First-principles data

When the reaction Ni(CO)4* → Ni(CO)3* + CO* on Ni-terminated δ-Ni2Si(100) (axes b < a < c) precovered with 7.6 H per nm² (1.05 nm² cell) is calculated with harmonic transition-state theory on rev-vdW-DF2 (remark: this method missed its lab check on clean surfaces' barriers; the barrier may be too high, as the path starts above the reactants' lowest state; the layer rearranges into a higher form than its reference, and a lower one may exist; may be too fast, as any rise to the separated fragments isn't counted), the common logarithm of the reaction probability per surface collision from the gas phase at 300 °C, layer blocking not included is 0.0.
We ran harmonic transition-state theory on r2SCAN+rVV10//rev-vdW-DF2 on the reaction Ni(EtCp)2* → Ni(EtCp)* + (EtCp)* on Ni/Si-terminated NiSi(111) precovered with 1.3 (EtCp) per nm² (1.54 nm² cell) (remark: the same calculation in rev-vdW-DF2 missed its lab check on clean surfaces' barriers; any barrier to entering the layer is left out; DFT didn't follow the whole path) and found that its common logarithm of the reaction probability per surface collision from the gas phase at 300 °C, layer blocking not included is -1.3.
We ran harmonic transition-state theory on RPBE//rev-vdW-DF2 on the reaction Sc(Me-amd)Cp2* → Sc(Me-amd)(Cp)* + (Cp)* on Al/Sc-terminated Al3Sc(111) precovered with 6.9 CH3 per nm² (2.03 nm² cell, Me-amd: N,N'-dimethylacetamidinate) (remark: only an estimate, as no saddle converged; may be too fast, as any rise to the separated fragments isn't counted) and found that its common logarithm of the reaction probability per surface collision from the gas phase at 300 °C, layer blocking not included is -38.8.
We ran harmonic transition-state theory on rev-vdW-DF2 on the reaction AlH3(N(CH3)3)* → AlH2(N(CH3)3)* + H* on Al-terminated γ-TiAl(110) precovered with 8.8 CH3 per nm² (1.37 nm² cell) (remark: this method missed its lab check on clean surfaces' barriers; the surface itself rearranges; counts from the reactant's rearranged layer; the search may have missed a lower arrangement of the layer; may include a further rebuilding of the surface; the layer is metastable; may be too fast, as any rise to the separated fragments isn't counted) and found that its common logarithm of the reaction probability per surface collision from the gas phase at 300 °C, layer blocking not included is -0.1.
We ran harmonic transition-state theory on rev-vdW-DF2 on Si3H8* dissociating into SiH3SiHSiH3* and H* on Ru/Si-terminated RuSi (CsCl type) (110) precovered with 3.1 PF3 per square nanometre (0.97 nm² cell) (remark: this method missed its lab check on clean surfaces' barriers) and found that its common logarithm of the reaction probability per surface collision from the gas phase at 300 °C, layer blocking not included is 0.0.
We ran harmonic transition-state theory on RPBE//rev-vdW-DF2 on the surface step AlH(CH3)2(ads) → AlH(CH3)(ads) + CH3(ads) on Al-terminated θ-CuAl2(001) with a preadsorbed hfac coverage of 2.2 nm⁻² (1.83 nm² cell, hfac: hexafluoroacetylacetonate) (remark: counts from the reactant's rearranged layer; the search may have missed a lower arrangement of the layer) and found that its common logarithm of the reaction probability per surface collision from the gas phase at 300 °C, layer blocking not included is -7.8.
When Ir(CH2CHCH2)(CO)3* dissociation to Ir(CH2CCH2)(CO)3* + H* on O/Ir(211) with 7.7 O atoms/nm² (1.82 nm² cell) is calculated with harmonic transition-state theory on r2SCAN+rVV10//rev-vdW-DF2 (remark: the same calculation in rev-vdW-DF2 missed its lab check on clean surfaces' barriers; the barrier may be too high, as the path starts above the reactants' lowest state; may be too fast, as any rise to the separated fragments isn't counted), the common logarithm of the reaction probability per surface collision from the gas phase at 300 °C, layer blocking not included is 0.0.
We ran harmonic transition-state theory on RPBE//rev-vdW-DF2 on the reaction Mo(CH2CHCH2)Cp(CO)2* → Mo(cyclo[CCHCHCHCH])(CH2CHCH2)(CO)2* + H* on Mo(110) precovered with 9.1 CO per nm² (1.75 nm² cell) (remark: the barrier may be far too high, as the path may not begin at the reactant's lowest pose; any barrier to entering the layer is left out; may be too fast, as any rise to the separated fragments isn't counted) and found that its common logarithm of the reaction probability per surface collision from the gas phase at 300 °C, layer blocking not included is -41.1.